| Crystal | System | Theory | Remark | Result |
|---|---|---|---|---|
| Cu(111)/HfAl(001) interface (fcc/CrB structure) | lower crystal first, 19:6 ratio of surface cells, max. strain 1.7%, 10° between close-packed directions of adjacent crystals | LAK + Landauer transport | the same calculation in r2SCAN missed its lab check on sharp joins of pure metals; an idealized interface | resistance-area product 2.33 fΩ m²; mean electron reflectance for upward incidence from the lower Cu 77.2 %; mean electron reflection probability for incidence from the upper HfAl 41.2 %; Landauer conductance per unit area 0.2539 ×10¹⁵ S/m² |
| Σ27 (552)[1-10] symmetric tilt grain boundary in fcc Cu | - | r²SCAN + Landauer transport | this method missed its lab check | resistance-area product 0.241 fΩ m²; average probability of electron reflection 21.7 %; Landauer conductance per unit area 0.9003 ×10¹⁵ S/m² |